PBE gives Hf5ScFeSb2 (Amm2) a density of states within about 0.4 eV of the Fermi energy of 0.808 states/eV per atom and an energy relative to the composition-weighted average of Sc6FeSb2 and Hf6FeSb2 in their P-62m forms of 32.77 meV/atom.
PBE+D3(BJ) predicts that the neutral Se vacancy (next to 3 Zr) in trigonal HfZrSe2Te2 (P3m1, #156) (24-atom cell) has a density of states within about 0.4 eV of the Fermi energy of 0.380 states/eV per atom.
PW91 gives monoclinic HfTi2Nb3C5N (Cm, #8) a density of states within about 0.4 eV of the Fermi energy of 0.297 states/eV per atom.
LDA gives a neutral H interstitial in NiAl2 (P-3m1) (27-atom cell) a density of states within about 0.4 eV of the Fermi energy of 0.410 states/eV per atom.
PBE predicts that the neutral N vacancy (next to 3 Nb and 3 W) in trigonal Nb2WCN2 (P3m1, #156) (24-atom cell) has a density of states within about 0.4 eV of the Fermi energy of 0.395 states/eV per atom.
r2SCAN gives N incorporated on the S sublattice in hexagonal NbSnS2 (P63/mmc, #194) (1 in 16) (remark: doubtful) a density of states within about 0.4 eV of the Fermi energy of 0.358 states/eV per atom.
rev-vdW-DF2 predicts that Sb incorporated on the S sublattice in monoclinic Pt3S2Se4 (C2/m, #12) (1 in 6) (remark: doubtful: the average over energy may be far from the value at the Fermi level itself, and can even change the other way) has a density of states within about 0.4 eV of the Fermi energy of 0.216 states/eV per atom.
r²SCAN+SOC gives Hf2ZrC3 (P-3m1) a density of states within about 0.4 eV of the Fermi energy of 0.122 states/eV per atom.
r2SCAN gives In substituting for Si (site 4 of 4) in Ni3PdSi4 (Pm) (25% In) a density of states within about 0.4 eV of the Fermi energy of 0.277 states/eV per atom.
GFN1-xTB (tight binding) gives Co substituting for Si (site 2 of 3) in Si5C (I-4m2) (1 in 45) a density of states within about 0.4 eV of the Fermi energy of 0.193 states/eV per atom.
PBE gives tetragonal YLaSb2Te2 (P4mm, #99) (remark: doubtful) a density of states within about 0.4 eV of the Fermi energy of 0.213 states/eV per atom.
BLYP gives a neutral N vacancy (next to 3 Hf, 1 Ti and 2 Zr) in Hf3ZrTi2N6 (P-1) (24-atom cell) a density of states within about 0.4 eV of the Fermi energy of 0.390 states/eV per atom.